Computed values

rhombohedral AlIn3Sb4 (R3m) was studied in r2SCAN meta-GGA, where its lowest ω_opt(Γ) (< 0 if imaginary) equals 30.36 cm⁻¹, its average lattice thermal conductivity at 300 K equals 11.76 W/(m K), its lattice contribution to the thermal conductivity normal to the c axis at 300 K equals 13.12 W/(m K) and its isotopically pure lattice thermal conductivity κ_pure at 300 K, averaged over x, y and z equals 11.85 W/(m K).

Within r2SCAN meta-GGA, cubic PdNb3 (Pm-3n) is found to have a lowest ω_opt(Γ) (< 0 if imaginary) of 77.17 cm⁻¹.

tetragonal AgLa5 (P4/mmm) was studied in optB88-vdW, where its lowest ω_opt(Γ) (< 0 if imaginary) equals 39.74 cm⁻¹.

Within HSE06 hybrid DFT, cubic NbScSr2O6 (Fm-3m) is found to have a lowest ω_opt(Γ) (< 0 if imaginary) of -147.7 cm⁻¹.